First-principles data

When Rh2AuIr13 [#8] (near pair) is calculated with DFT (r2SCAN) (remark: doubtful), the interaction energy of the pair (negative for attraction) is -0.154 eV.